Simulation summary

WGe2 (I4/mmm), Au substituting for W, 1 in 9 / optB88-vdW / DOS within ~0.4 eV of EF: 0.308 states/eV per atom